First-principles data

Calculations on GaAl3BAs5 (space group R3m) (+1.5% biaxial strain in the (0001) plane, other dimensions held) with PET-MAD-S 1.6 (machine-learned potential) yield a frequency of the lowest Γ-point optical mode (negative values denote imaginary frequencies) of 50.68 1/cm.

Calculations on Co1 Mg2 Sc2 (space group I4/mmm, No. 139) with PBEsol+SOC yield a net spin moment of 0.14 μB/atom.